First-principles data

alpha-hafnium, (21-30) surface; r2SCAN+rVV10; specific surface energy: 2.28 J m⁻²
Ga4 Ge1 Sb2 Te1 (#121); r2SCAN+rVV10; electron density-of-states effective mass: 0.18 m_e; hole density-of-states effective mass: 0.77 m_e; closest approach in energy of the next band to the lowest conduction band in the vicinity of the CBM: 0.45 eV; m*_e along the lightest axis: 0.12 m_e; largest principal value of the conduction-band effective mass tensor: 0.13 m_e; energy of the lowest opposite-spin conduction state above the conduction band minimum: 0.00 eV
antifluorite sodium sulfide (#225); r2SCAN+rVV10; compression modulus: 32 GPa [experiment: bulk modulus 49.4 GPa (antifluorite, isothermal, literature value used as model input)]
Ac4 Ge1 Te3 (#65), face: (0 1 0); DFT-PBEsol; surface energy γ of the (010) face with its energetically favored termination: 0.40 J m⁻²; electron work function ϕ of the (010) facet in its energetically favoured termination: 2.78 eV
Ca4 O5 Zn1 (#79), (130) surface; r2SCAN+rVV10; ionization energy: 4.21 eV
Ag1 Er1 Sn1 (#186), (10-12) surface; DFT (r2SCAN) (remark: on the Sn side of (10−12), with the saddle 0.89 eV below the gas); r2SCAN activation energy for H2O dissociation from the gas phase: 0.00 eV
Fe3 Li2 O8 Sb1 (#186); r2SCAN+U; calculated smallest direct gap: 2.00 eV; calculated E_gap with SO coupling: 2.00 eV
MgZrO3 (R3c); hybrid DFT (HSE06); ε(0): 18.2
CrB-type ScGa; DFT-PBEsol; density: 4.91 g/cm^3; energy relative to competing phases: -14 meV/atom; DOS at the Fermi level: 0.90 per eV per atom
Ir2 Ni1 (#71), interstitial hydrogen (H_i); DFT (r2SCAN); E_bind (single H interstitial): -0.65 eV; partial atomic volume of a single added H atom: 2.9 Å^3; M_tot(host cell + one H atom) − M_tot(host cell): 0.00 μ_B
ReNi (Pm-3m); DFT (r2SCAN); net transport spin polarization along the majority-spin direction: 0.00 %; minimum plasma frequency over all directions: 7.08 eV; maximum directional plasma frequency ω_p,max: 7.08 eV; ρ × λ: 4.4 10⁻¹⁶ Ω m²; best-axis resistivity scaling figure of merit ρ_0 × λ: 4.4 10⁻¹⁶ Ω m²; product of bulk resistivity and mean free path along the least favourable axis: 4.4 10⁻¹⁶ Ω m²
Ge1 Li2 Te4 Zn1 (#82); hybrid DFT (HSE06); calculated smallest direct gap: 2.10 eV
Sc5WRu6 (Cmmm), interstitial He; DFT (r2SCAN); E_bind (single He interstitial): -3.22 eV; partial atomic volume of a single added He atom: 7.2 Å^3; M_tot(host cell + one He atom) − M_tot(host cell): 0.00 μ_B
Rh2PtSn4 (R-3m); DFT (r2SCAN); compression modulus: 131 GPa
In7 Te10 (#155); r2SCAN+rVV10; E_form: -0.42 eV per atom
Ni1 Sc1 Si1 (#62), (101) surface; DFT (r2SCAN); H2S adsorption energy ΔE_ads in the molecular state from r2SCAN: -0.84 eV